Computed values

ZrTa5Ru6 (P2/m) by HSE06 → N(E) within ~0.4 eV of E_F 0.467 states/eV per atom
MoPtPdNi (P4mm), substitutional Ag impurity at the Pt site (Ag_{Pt}), 1 in 8 by r²SCAN → N(E) within ~0.4 eV of E_F 0.812 states/eV per atom
CoNiAs (P-62m) by GGA-PBEsol → N(E) within ~0.4 eV of E_F 0.859 states/eV per atom
ZnIn2Se4 (I41/amd), Ag substituting for Zn, 1 in 4 by GGA-PBEsol → N(E) within ~0.4 eV of E_F 0.388 states/eV per atom
V2CS (R-3m), substitutional Se impurity at the S site (Se_{S}), 1 in 7 by HISS → N(E) within ~0.4 eV of E_F 0.343 states/eV per atom
Hf3V2S10 (C2/m) by LDA → N(E) within ~0.4 eV of E_F 0.423 states/eV per atom, degree of spin polarisation around E_F 49.61 %, largest on-site spin moment 0.928 Bohr magnetons
TiNb4TaC6 (P1) by GGA-PBEsol (remark: doubtful: it relaxed to a cell whose proportions differ from the given one's by over 8%) → N(E) within ~0.4 eV of E_F 0.335 states/eV per atom
Ca3Zn2Ga9 (C2/m) by HSE06 → N(E) within ~0.4 eV of E_F 0.285 states/eV per atom